First-principles data

compound, space group, case, functional, remark, result
wurtzite zinc oxide, -, "substitutional N impurity at the O site, defect charge +1, spin magnetic moment 2 μ_B", r2SCAN meta-GGA, -, displacement of N from the lattice site 0.02 Å
cubic NbC (niobium carbide), Fm-3m, "Cr diffusion via vacancies, substituting for Nb, as a complex with a vacant Nb site", RPBE on r²SCAN geometries, not checked against measurements; the ideal crystal is unstable in this method, solute-vacancy binding energy (positive if they attract) 0.08 eV
wurtzite GaN, P63mc, "Cd on Ga's site next to Cd on Ga's site, net spin 2 μB at charge 0 and 1 μB at charge -1", r2SCAN meta-GGA, such values missed their lab check, "relaxation energy (charge 0, from the geometry of charge -1) 0.17 eV; Huang Rhys factor (charge 0, from the geometry of charge -1) 2.4; effective phonon energy (charge 0, along the 0/-1 configuration coordinate) 29 meV; relaxation energy (charge -1, from the geometry of charge 0) 0.17 eV; Huang Rhys factor (charge -1, from the geometry of charge 0) 2.5; effective phonon energy (charge -1, along the 0/-1 configuration coordinate) 31 meV"
"initially bare Cu(111), then modified (added H: 6.1 per nm²)", -, "recoil ejection of CuH from the surface, kick along the outward normal to the group CuH as a whole with ligands that it shared with its neighbours, which has 9 Cu-Cu, 1 Cu-H and 2 H-Cu bonds to the surface and whose Cu lies 0.94 Å below the highest atom, 0.66 nm² cell at 0 K, one trajectory after a recoil of 5.365 eV, the departing fragment being the kicked atoms with any ligands that hung on them, less any that have broken away", r²SCAN molecular dynamics, -, magnetic moment within the departing fragment's atomic spheres (at 13.99 fs) 0.00 μB; magnetic moment within the departing fragment's atomic spheres (at 27.11 fs) 0.00 μB; magnetic moment within the departing fragment's atomic spheres (at 40.22 fs) 0.00 μB; magnetic moment within the departing fragment's atomic spheres (at 55.62 fs) 0.00 μB; magnetic moment within the departing fragment's atomic spheres (at 75.42 fs) 0.00 μB; magnetic moment within the departing fragment's atomic spheres (at 99.62 fs) 0.00 μB
cubic TiN (titanium nitride), Fm-3m, "Cd diffusion via vacancies, substituting for N, as a complex with a vacant N site", optB86b-vdW on r²SCAN geometries, the same calculation in r2SCAN missed its lab check, activation energy of diffusion at a fixed vacancy concentration 3.22 eV
2H-aluminum nitride, -, "complex formed by a substitutional O impurity at the N site and H at an interstitial site, total magnetic moment 1 μB for q = +1 and 0 μB for q = 0", HSE06 hybrid DFT, one charge is never the lowest (negative U); such values missed their lab check, "relaxation energy (charge +1, from the geometry of charge 0) 1.21 eV; Huang Rhys factor (charge +1, from the geometry of charge 0) 18; effective phonon energy (charge +1, along the +1/0 configuration coordinate) 62 meV; relaxation energy (charge 0, from the geometry of charge +1) 1.58 eV; Huang Rhys factor (charge 0, from the geometry of charge +1) 20; effective phonon energy (charge 0, along the +1/0 configuration coordinate) 74 meV"
the reaction SiHCl3* → SiHCl2* + Cl* on Si-terminated NbSi2(10-12) precovered with 9.1 Cl per nm², -, 1.53 nm² cell, RPBE//rev-vdW-DF2, "the surface itself rearranges; the layer rearranges into a lower form than its reference; an adsorbed state may be short-lived; the layer has a lower arrangement that the search missed; counts from the reactant's rearranged layer; the top may be too high, as its layer is in a higher form than the reactant's; the search may have missed a lower arrangement of the layer; may include a further rebuilding of the surface; the reactant is unbound in this method, so this means little", activation barrier from the adsorbed reactant 3.35 eV
Al(CH3)2Cl adsorbed on Al/Sc-terminated Al3Sc(111) precovered with 8.6 CH3 per nm², -, 1.16 nm² cell, rev-vdW-DF2, this method missed its lab check on clean surfaces; an adsorbed state may be short-lived; it binds differently on the clean surface, change in adsorption energy from the clean surface (positive if weaker) 0.79 eV
amorphous In-Ga-O with In:Ga = 1:5, -, "O atom (bonded to 3 Ga; 2.83 Å from the defect) at an O vacancy holding one H (charge -1; as H on metal; the missing O was bonded to 1 In and 2 Ga; nearest metals In at 1.8 Å, Ga at 2.0 Å, Ga at 2.2 Å, Ga at 3.3 Å and Ga at 3.5 Å)", HSE06 on r²SCAN geometries, "such values missed their lab check; a learned potential made the glass; metals trap two of the electrons, and in HSE06 such forms are almost never as stable as charge +1", quadrupole coupling C_Q of ¹⁷O 5.82 MHz
oxidation of the Al–Sb bond in the AlSb cluster model Al(OH)2(H2O)-SbH2 by H2O2 in aqueous solution, -, "stepwise oxidative pathway, 1 M etchant, 3 added explicit waters", ωB97M-V/C-PCM//B3LYP-D4, this method missed its lab check; includes the metal's uptake of water; the metal may hold too few waters, "Gibbs energy of the second transition state relative to the separated reactants (H transfer, 25 °C) 21.6 kJ/mol; Gibbs energy of the third transition state relative to the separated reactants (Sb-O forms, Al-Sb breaks, O-O breaks and H transfer, 25 °C) 27.0 kJ/mol"
the gas-phase protolysis SiBr2Cl2 + HCl → SiBrCl3 + HBr, -, -, ωB97M-V//ωB97X-D3(BJ), -, reaction enthalpy at 298 K -7.3 kJ/mol; Gibbs energy of reaction at 100 °C and 1 bar -6.5 kJ/mol; Gibbs energy of reaction at 200 °C and 1 bar -6.4 kJ/mol; Gibbs energy of reaction at 300 °C and 1 bar -6.3 kJ/mol; Gibbs energy of reaction at 400 °C and 1 bar -6.2 kJ/mol
monolayer F-terminated Si(111) (one F per top Si atom) after uptake of a further 5.2 F atoms per nm², -, "reaction F(g) → F(surface), 1.15 nm² supercell", rev-vdW-DF2//r²SCAN+rVV10, "r2SCAN+rVV10 missed its lab check on metals; a rebuilt layer, which a real surface needn't reach", mean reaction energy (from zero up to this coverage) -4.88 eV